Calculations on a neutral missing O atom (next to 1 U) in a sheet of UB₂O₆ (27-atom cell) with HSE06 (remark: doubtful) yield a CBM depth below vacuum of 4.93 eV.

Calculations on the (11-20) face of CaZnGe in P6₃/mmc (4.2 Å film) with PBEsol yield a CBM depth below vacuum of 2.69 eV.

With r2SCAN+SOC, we obtain for the (10-10) face of LaYP₂ in R-3m (10.6 Å film) a CBM depth below vacuum of 3.23 eV.

With N12, we obtain for the (010) surface of Na2CN2 in C2/m (4.9 Å film) a CBM depth below vacuum of 1.51 eV.

Calculations on the (001) face of MnGeO₃ in C2/c (7.7 Å film) with LDA (remark: not the ground state) yield a CBM depth below vacuum of 4.91 eV.

With rVV10, we obtain for a 2D sheet of CuRuBr₆ in C2/m (1 layer) a CBM depth below vacuum of 6.18 eV.

With LDA, we obtain for the (110) face of Bi₂SeO₆ in Ccce (5.3 Å film) a CBM depth below vacuum of 3.73 eV.

With HSE06, we obtain for the (010) face of AgHg₂InS₄ in Cm (6.2 Å film) a CBM depth below vacuum of 3.83 eV.

Calculations on the (110) face of Sr₄CaO₅ in I4/m (5.6 Å film) with PBEsol yield a CBM depth below vacuum of 1.29 eV.

Calculations on a sheet of Pb2GeBr6 in P-31m (4 layers) with HSE06 yield a CBM depth below vacuum of 3.71 eV.

With LDA, we obtain for the (010) face of Cd₄S₃Se in C2/m (3.9 Å film) a CBM depth below vacuum of 4.54 eV.

With r2SCAN+D3(BJ), we obtain for a sheet of AsP in C2/m (2 layers) a CBM depth below vacuum of 4.21 eV.